DFT results

Ir2Rh7(11-20) slab (space group P-31m), film thickness 4.6 Å
functional: LDA
remark: doubtful
DOS within ~0.2 eV of EF: 1.643 states/eV per atom

W3Al8, (100) slab, thickness ≈ 13 Å, indexed as {320} in the underlying tetragonal cell, Cu substituted for the outermost Al
functional: r2SCAN
DOS within ~0.2 eV of EF: 0.232 states/eV per atom

BaCaSb(100) slab (space group P4/nmm), film thickness 9.9 Å
functional: vdW-DF3-opt1
DOS within ~0.2 eV of EF: 1.267 states/eV per atom

V3WRu2 (space group Cmmm), (010) surface, 6.4 Å film
functional: HSE06
DOS within ~0.2 eV of EF: 0.852 states/eV per atom

Sr2NiCu(11-20) slab (space group R3m), film thickness 8.3 Å
functional: PBEsol
DOS within ~0.2 eV of EF: 0.761 states/eV per atom

CaIrNiP2(100) slab (space group I-4m2), film thickness 5.9 Å
functional: PBEsol
DOS within ~0.2 eV of EF: 0.545 states/eV per atom

Ca2MnBiO6(010) slab (space group C2/m), film thickness 8.3 Å
functional: r2SCAN+rVV10
remark: not the ground state
DOS within ~0.2 eV of EF: 0.132 states/eV per atom
near-EF spin polarization: 99.99 %
highest spin moment of any atom: 2.753 μB

Rh4InSn6(001) slab (space group I-42m), film thickness 14.5 Å
functional: HSE06
remark: doubtful
DOS within ~0.2 eV of EF: 0.284 states/eV per atom

HfZrCTe(11-20) slab (space group P-3m1), film thickness 7.0 Å
functional: HSE06
DOS within ~0.2 eV of EF: 0.430 states/eV per atom

IrCo4Pt(10-10) slab (space group P-3m1), film thickness 11.3 Å
functional: PBEsol
DOS within ~0.2 eV of EF: 1.203 states/eV per atom
near-EF spin polarization: -43.77 %
highest spin moment of any atom: 1.976 μB

Ti2Nb3N5(001) slab (space group C2/m), film thickness 19.4 Å
functional: r2SCAN-L
DOS within ~0.2 eV of EF: 0.397 states/eV per atom

ordered W0.1Mo0.9(110) slab (space group P4/mmm), film thickness 8.9 Å
functional: HSE06
remark: doubtful
DOS within ~0.2 eV of EF: 0.660 states/eV per atom

Ta2NbCN2(11-20) slab (space group P3m1), film thickness 8.9 Å
functional: HSE06
DOS within ~0.2 eV of EF: 0.303 states/eV per atom

Ti2VO4(100) slab (space group Fdd2), film thickness 4.7 Å
functional: PBEsol
DOS within ~0.2 eV of EF: 0.403 states/eV per atom
highest spin moment of any atom: 0.000 μB

double perovskite Sr2CoOsO6 (space group I4/m)
functional: PBEsol+SOC
DOS within ~0.2 eV of EF: 0.799 states/eV per atom
highest spin moment of any atom: 2.585 μB
maximum absolute m_orb over all atomic sites: 0.223 μB

Hf3RhCo2(100) slab (space group Cmmm), film thickness 9.0 Å
functional: r2SCAN
DOS within ~0.2 eV of EF: 0.580 states/eV per atom

Ba2CaBiO6(11-20) slab (space group R-3), film thickness 12.3 Å
functional: r2SCAN
DOS within ~0.2 eV of EF: 1.026 states/eV per atom

PdWP2 (space group P63/mmc)
functional: PBEsol
remark: doubtful
DOS within ~0.2 eV of EF: 0.269 states/eV per atom

Hf2Ga2Al(100) slab (space group Fdd2), film thickness 11.6 Å
functional: PBEsol
DOS within ~0.2 eV of EF: 0.606 states/eV per atom

LaPt2SnP (space group P4/nmm), (110) surface, 8.9 Å film
functional: PBEsol
DOS within ~0.2 eV of EF: 0.602 states/eV per atom

LaZrNbN3(100) slab (space group P21/m), film thickness 11.2 Å
functional: PBEsol
DOS within ~0.2 eV of EF: 0.401 states/eV per atom

TaCu5, (101) film, about 10 Å thick ({301} on the underlying tetragonal axes), with Pt for the outermost Cu
functional: BEEF-vdW
DOS within ~0.2 eV of EF: 0.491 states/eV per atom

C54 TiGe2 (space group Fddd), (001) surface, 8.7 Å film
functional: r2SCAN+rVV10
DOS within ~0.2 eV of EF: 0.851 states/eV per atom

YPd3Au4(100) slab (space group Immm), film thickness 9.9 Å
functional: HSE06
DOS within ~0.2 eV of EF: 0.274 states/eV per atom